Bi6Zn2Ru8O27 (#5) | r²SCAN | shear modulus 75 GPa | Young's modulus 190 GPa
SnSb2Te3 (P-3m1) | vdW-DF-cx | density 6.63 g/cm³ | energy above competing phases 28 meV/atom | states at Fermi level 0.55 per eV per atom
AgAlTeSe (#24) | r²SCAN | volume 27.6 Å³ per atom
KSbO3-type Bi3Ru3O11 | r²SCAN (remark: the magnetic order is undecided) | largest atomic moment 0.71 μB | magnetisation 0.04 T | size of the spin polarisation at Fermi level 41 % | lead of parallel spins over the best other order -29 meV per magnetic atom
CaY2O4 (#227) | r²SCAN | volume 15.8 Å³ per atom
TlLaSe2 (R-3m) | r²SCAN+rVV10 | energy to give off solid Se 1.31 eV per Se atom
FeTi2O5 (Cmcm) | derived from the RPA on the spins' coupling (on r²SCAN+U's orbitals) | lead of the best antiparallel order over parallel spins by the RPA 14 meV per magnetic atom
chalcopyrite CdSiAs2 | r²SCAN | electronic permittivity by r2SCAN 11.28 [expt.: electronic permittivity = 11.6 (in the basal plane)]
Ba2P7I(102) surface (#11) | r²SCAN | surface energy 0.25 J/m²
NdCrTeO6 (#163) | the RPA on the spins' coupling (on r²SCAN+U's orbitals) (remark: too small to rank the orders) | lead of parallel spins by the RPA -4 meV per magnetic atom
V2GaC (#194) | r²SCAN | net magnetic moment 0.00 μB per atom
Ba3Fe2O6 (#64) | r²SCAN+U | largest atomic moment 3.55 μB | magnetisation 0.00 T | lead of parallel spins over the best other order -147 meV per magnetic atom
Mg2Sn (#189) | r²SCAN | shear modulus 23 GPa | Young's modulus 60 GPa [expt.: Mg2Sn (Fm-3m): shear modulus = 34.2 GPa (Voigt average from measured stiffnesses)]
Sc2NiSi (P21/m) | r²SCAN | bulk modulus 100 GPa
BaCd2O3 (#59) | HSE | calculated least direct gap 2.49 eV
CsBaPS4 (#62) | diffusion Monte Carlo on cohesion (with LDA's fixed nodes) | cohesive energy by diffusion Monte Carlo 4.00 eV per atom